Calculated properties

crystal; symmetry; system; theory; remark; substitutional energy [eV]
Sc₂RuZn₄; No. 129; zirconium at the scandium position (ZrSc) (10-fold site), 1 of 8 replaced; PBEsol; -; 0.3
Sc₃Zn₂Ga; No. 164; titanium at the scandium position (TiSc) (8-fold site), 1 of 18 replaced; r2SCAN; -; 0.6
HgGa2Se3Te; P1; Li substituting for Hg, 1 in 5; SevenNet-0 (machine-learned potential); -; -1.5
TaCo₂P₂; No. 164; arsenic at the phosphorus position (AsP), 1 of 12 replaced; PET-OMAD-S (machine-learned potential); -; 1.3
Hf₃Sn₂S₇Se₃; No. 156; antimony at the selenium position (SbSe) (site 3 of 3), 1 of 9 replaced; LDA; -; 1.4
Li₃HTeO₄; No. 11; lead at the lithium position (PbLi) (site 1 of 2), 1 of 12 replaced; r²SCAN+D3(BJ); -; 4.7
aluminum antimonide; No. 216; boron at the aluminum position (BAl), 1 of 27 replaced; r²SCAN+D3(BJ)-ATM; -; 2.1
In₅GaN₆; No. 146; oxygen at the nitrogen position (ON) (site 4 of 4), 1 of 12 replaced; PBEsol+D3(BJ); doubtful: it includes the strain energy of another functional's geometry; -1.8
CaAgRhH₆; No. 216; manganese at the rhodium position (MnRh), 1 of 4 replaced; SCAN; doubtful: it includes the strain energy of another functional's geometry; 2.4
eta2-AlCu; C2/m; Cd substituting for Al (next to 5 Al and 6 Cu), 1 in 15; SevenNet-l3i5 (machine-learned potential); -; 0.4
NbW₆Mo; No. 65; chromium at the tungsten position (CrW) (site 2 of 3), 1 of 24 replaced; PBEsol; -; 0.4
Hf₂PdGe₂; No. 127; aluminum at the germanium position (AlGe), 1 of 12 replaced; PBEsol; -; 0.3
NbSe2; P-6m2; Pb substituting for Nb (site 3 of 3), 1 in 12; r²SCAN+D3(BJ); doubtful: it includes the strain energy of another functional's geometry; 3.8
SrRh6Sb3As; P-6m2; Ni substituting for Rh (11-fold site), 1 in 18; MACE-MPA-0 (machine-learned potential); -; 0.8
CaHfGeO5; C2/c; Cl substituting for O (site 1 of 3), 1 in 20; optB88-vdW; doubtful: it includes the strain energy of another functional's geometry; 3.8
PdFeCl₄; No. 82; aluminum at the iron position (AlFe), 1 of 4 replaced; LDA; doubtful: it includes the strain energy of another functional's geometry; -2.4